Th2ZnGa3 in Fmmm, wavelength: 633, thickness: 10 | r²SCAN, from the optical spectrum | free-carrier plasma energy: 3.08 eV